Calculated properties

Formula; Symmetry; Case; Theory; Remark; Result; experiment
zinc blende ZnS; -; B(i) migration, q = +3; RPA+ on r2SCAN's orbitals; this method missed its lab check; three-dimensional diffusion barrier 1.10 eV; -
monoclinic Ba2Ti6O13; C2/m; Ba(i) migration, ion charge: 2, path: the easiest; r2SCAN+U on a learned potential's paths; -; activation barrier for hopping 2.69 eV; -
rhombohedral LaAlO3; -; H(i) migration, q = -1; RPA+ on HSE06's orbitals; this method missed its lab check; (0 0 1) in-plane migration barrier 1.17 eV; -
InGaZnO4; P2/m; Ta migration by the interstitial mechanism, ordered crystalline, charge +5; r2SCAN; "The r2SCAN search in the smaller supercell gave a path whose top lies 0.4 eV above this path's highest saddle in that same cell; In r2SCAN a form with the displaced host atom further from the guest, or the host further rearranged, lies up to 1.2 eV below the lowest compact form"; "ΔEm ([0 1 0] direction) 1.65 eV; upper-bound migration energy Em parallel to the (0 0 1) plane 1.93 eV; activation barrier for 3D migration (upper bound) 2.74 eV"; -
orthorhombic Si2N2O; Cmc2_1; Ge(i) migration, q = +2; r2SCAN; -; ΔEm ([0 0 1] direction) 0.69 eV; -
zircon-type ZrSiO4; -; vacancy-mediated nitrogen diffusion on the oxygen sublattice, q = -1; RPA+ on r2SCAN's orbitals; "At the highest saddle the closed shell isn't the lowest electronic state; this method missed its lab check"; three-dimensional diffusion barrier 4.05 eV; -
bcc Nb; Im-3m; vacancy-mediated vanadium diffusion on the niobium sublattice; r2SCAN; -; "three-dimensional migration energy 0.85 eV; highest solute-jump saddle-point energy Esp 0.85 eV; Ea for diffusion 3.51 eV; vacancy formation energy 2.82 eV; Eb (solute–vacancy, positive = attractive) 0.16 eV"; Nb (Im-3m): activation energy of diffusion = 4.2 eV (for V)
α-quartz SiO2; -; Zn(i) migration, q = +2; CCSD(T) embedded in RPA+; this method missed its lab check; barrier height for migration in the [0 0 1] direction 0.12 eV; -
bixbyite Sc2O3; Ia-3; Cu(i) migration, q = +1; HSE06; -; three-dimensional migration energy 0.22 eV; -
hexagonal ScTe; P6_3/mmc; Sc(i) migration, path: the easiest; r2SCAN on a learned potential's paths; -; activation barrier for hopping 0.79 eV; -
polar orthorhombic HfO2; -; H(i) migration, q = +1; RPA+ on r2SCAN's orbitals; this method missed its lab check; barrier height for migration in the [0 0 1] direction 0.93 eV; -
rutile GeO2; P4_2/mnm; Mn(i) migration, q = +3, unpaired electrons: 4; HSE06; -; ΔEm ([0 0 1] direction) 0.63 eV; -